DFT results

compound, symmetry, method, V/N [Å³/atom]
B2Cu3Si3, "P-1, triclinic", r2SCAN meta-GGA, 13
intermetallic Fe6Pd, "P4/nmm, tetragonal", r2SCAN meta-GGA, 12
copper zirconium oxide Cu2ZrO5, "Cc, monoclinic", r2SCAN meta-GGA, 11
(H3O)Fe2O(AsF6)4F, Pmc21, r2SCAN+U+rVV10, 12